Calculated properties

Task: estimate the MACE-MPA-0+D3(BJ) (machine-learned potential) result for Ca2MoN3 (P-1).
Answer: formation energy -1.02 eV/atom

Task: estimate the SevenNet-l3i5 (machine-learned potential) result for a neutral Li interstitial in Cd3Hg2S4Te (Imm2) (30-atom cell, from the pure elements).
Answer: formation energy -1.24 eV